DFT results

[r2SCAN+U] NiNaAsO4 in R-3, No. 148: valence-band separation Ev1 − Ev2 within the VBM spin channel = 0.00 eV
[r2SCAN] ZnAu4Pd5 in P4/mmm, No. 123: average Bader charge of Pd = -0.03 e, average Bader charge of Au = -0.09 e, average Bader charge of Zn = 0.52 e
[r2SCAN] Al10Ru2Ca in Cmcm, No. 63: avg. Bader vol. (Ca) = 13.2 Å³, avg. Bader vol. (Ru) = 37.8 Å³, avg. Bader vol. (Al) = 12.2 Å³
[r2SCAN+U] Li5VP2O8F2 in P21/c, No. 14: Pugh ratio (K/G) = 1.80, longitudinal wave speed cL = 7.05 km s⁻¹, S-wave velocity VS = 3.99 km s⁻¹, mean sound velocity vm = 4.43 km s⁻¹, Debye characteristic temperature = 616 K, theoretical minimum κL = 1.8 W m⁻¹ K⁻¹
[r2SCAN] Rb2XeF8 in Imm2: density-of-states mass of conduction electrons = 8.4 m_e, effective conduction band density of states (300 K) = 6.1e+20 cm^-3, energy distance from the lowest conduction band to the next = 0.92 eV, mh = 8.9 m_e, effective hole mass for density of states calculations = 15 m_e, effective density of states for holes at room temperature = 1.5e+21 cm^-3
[r2SCAN] NbNiB in C2/m: ratio of absorption cross-section to particle volume for a small sphere suspended in water at wavelengths of 400 to 700 nm = 12 μm²/μm³, ratio of absorption cross-section to particle volume for a small sphere suspended in water at wavelengths of 700 to 1350 nm = 4.8 μm²/μm³
[r2SCAN] brannerite-type V2CuO6 in C2/m, No. 12 (remark: elastically unstable): stiffness matrix element C11 = 145 GPa, stiffness matrix element C12 = 76.5 GPa, stiffness matrix element C13 = 33.2 GPa, stiffness matrix element C22 = 238 GPa, stiffness matrix element C23 = 74.4 GPa, stiffness matrix element C33 = 93.2 GPa
[r2SCAN] Ga3PdCa in Cmcm, No. 63: unscreened plasma energy of the conduction electrons = 4.21 eV, minimum unscreened plasma energy over polarizations = 3.88 eV, first (lowest) plasmon energy = 12.90 eV, Q_LSP (−ε′/ε″) at 633 nm = 0.15, solar energy absorption of an opaque layer = 39 %, visible light transmittance of a 10 nm film = 23 %